Simulation summary

Ba₂CuNi₃P₈ (P-4m2), -3.6% uniaxial deformation along [110], cell otherwise fixed | r²SCAN | mean nearest-neighbour distance 2.339 angstrom | distance from copper to the closest atom in its first coordination shell 2.261 angstrom | maximum first-shell bond length around copper 2.261 angstrom
AuInS2 (I-42d), on the lattice of AgInS2 | r²SCAN | mean nearest-neighbour distance 2.512 angstrom | avg. NN distance at the Au site (4 neighbors) 2.532 angstrom
Sn₆SSe₃Te₂ (P3m1), using the Ge₆SSe₃Te₂ cell parameters | r²SCAN | mean nearest-neighbour distance 2.883 angstrom | average distance from the Sn site to its first coordination shell 2.894 angstrom
TaNbNi (P4/nmm), using the TaNbPd cell parameters | r²SCAN | mean nearest-neighbour distance 2.743 angstrom | avg. NN distance at the Ni site (14 neighbors) 2.900 angstrom
KRb5Ag2Br4 (C2/m), -2.25% uniaxial strain along [100], other dimensions held | HSE06 | mean nearest-neighbour distance 3.448 angstrom | distance from rubidium to the closest atom in its first coordination shell 3.442 angstrom | maximum first-shell bond length around rubidium 3.642 angstrom
CdGeIn2O5 (P3m1), on the lattice of CdGeGa2O5 | r2SCAN+rVV10 | mean nearest-neighbour distance 2.162 angstrom | avg. NN distance at the In site (3 neighbors) 2.008 angstrom
InGaB₂As₄ (P1), (001) in-plane biaxial strain of +1.5%, no out-of-plane cell relaxation | r²SCAN | mean nearest-neighbour distance 2.266 angstrom | distance from indium to the closest atom in its first coordination shell 2.549 angstrom | maximum first-shell bond length around indium 2.571 angstrom
MgHf4TiNi6 (Imm2), +1% biaxial strain in the (001) plane, other dimensions held | r²SCAN | mean nearest-neighbour distance 2.598 angstrom | distance from nickel to the closest atom in its first coordination shell 2.520 angstrom | maximum first-shell bond length around nickel 3.275 angstrom
Mg₃Pb₄S₇ (R-3m), [1-100]–[0001] shear strain: +1.5% | HSE06 | mean nearest-neighbour distance 2.793 angstrom | distance from lead to the closest atom in its first coordination shell 2.916 angstrom | maximum first-shell bond length around lead 2.969 angstrom
LaCu4In (Cmmm), on the lattice of LaPd4In | r²SCAN | mean nearest-neighbour distance 2.750 angstrom | average distance from the Cu site to its first coordination shell 2.873 angstrom
Pd4Si (P4/nmm), +1.2% shear strain between [100] and [001] | r²SCAN | mean nearest-neighbour distance 2.480 angstrom | distance from palladium to the closest atom in its first coordination shell 2.378 angstrom | maximum first-shell bond length around palladium 2.845 angstrom
ordered Si₀.₁₂₅Ge₀.₈₇₅ (P-4m2), +3% uniaxial deformation along [001], cell otherwise fixed | r²SCAN | mean nearest-neighbour distance 2.461 angstrom | distance from germanium to the closest atom in its first coordination shell 2.439 angstrom | maximum first-shell bond length around germanium 2.479 angstrom
ZrS2 (P63mc), on the lattice of ZrSe2 | r2SCAN+D3(BJ) | mean nearest-neighbour distance 2.593 angstrom | avg. NN distance at the S site (3 neighbors) 2.593 angstrom
kesterite Ag₂ZnSiS₄, (001) in-plane biaxial strain of -4.5%, no out-of-plane cell relaxation | HSE06 | mean nearest-neighbour distance 2.213 angstrom | distance from zinc to the closest atom in its first coordination shell 2.283 angstrom | maximum first-shell bond length around zinc 2.283 angstrom
MnFeCo₃PtNi₂ (P2/m), (001) in-plane biaxial strain of +3.6%, no out-of-plane cell relaxation | PBEsol | mean nearest-neighbour distance 2.491 angstrom | distance from iron to the closest atom in its first coordination shell 2.542 angstrom | maximum first-shell bond length around iron 2.623 angstrom
CoPtAs (F-43m), using the CoNiAs cell parameters | r²SCAN | mean nearest-neighbour distance 2.325 angstrom | avg. NN distance at the Pt site (4 neighbors) 2.325 angstrom
Rb2InBiCl6 (R3), on the lattice of K2InBiCl6 | HSE06 | mean nearest-neighbour distance 2.852 angstrom | avg. NN distance at the Rb site (6 neighbors) 3.337 angstrom
Co₅Ge₃ (Cmmm), (010) in-plane biaxial strain of +2.4%, no out-of-plane cell relaxation | PBEsol | mean nearest-neighbour distance 2.428 angstrom | distance from cobalt to the closest atom in its first coordination shell 2.355 angstrom | maximum first-shell bond length around cobalt 2.805 angstrom
triclinic CuWO4 (P-1), +3% uniaxial strain along [001], other dimensions held | r²SCAN | mean nearest-neighbour distance 1.860 angstrom | distance from copper to the closest atom in its first coordination shell 1.916 angstrom | maximum first-shell bond length around copper 2.045 angstrom
ordered NaBr₀.₅I₀.₅, two-dimensional structure | r²SCAN | mean nearest-neighbour distance 2.914 angstrom | thickness between the outermost atoms 3.429 angstrom | lattice parameter a 5.055 angstrom | avg. NN distance at the Na site (7 neighbors) 3.378 angstrom
Sc₂MnCuSi₄ (Amm2), (001) in-plane biaxial strain of +2.4%, no out-of-plane cell relaxation | r²SCAN | mean nearest-neighbour distance 2.497 angstrom | distance from silicon to the closest atom in its first coordination shell 2.388 angstrom | maximum first-shell bond length around silicon 3.090 angstrom
AuIn₄ (I4₁/a), using the AuSn₄ cell parameters | r²SCAN | mean nearest-neighbour distance 2.891 angstrom | avg. NN distance at the In site (11 neighbors) 3.336 angstrom
Zr₃GeO₈ (I-42m), [001]–[110] shear strain: +3.6% | HSE06 | mean nearest-neighbour distance 1.935 angstrom | distance from germanium to the closest atom in its first coordination shell 1.769 angstrom | maximum first-shell bond length around germanium 1.772 angstrom
Hf₂Ni₃Si₄ (P-3m1), using the Ti₂Ni₃Si₄ cell parameters | r²SCAN | mean nearest-neighbour distance 2.282 angstrom | avg. NN distance at the Hf site (3 neighbors) 2.450 angstrom